Simulation summary

crystal, symmetry, functional, elastic shear modulus [GPa], Young's modulus (Y) [GPa]
triclinic rubidium indium arsenide Rb9In4As7, No. 2, r²SCAN+rVV10, 9, 24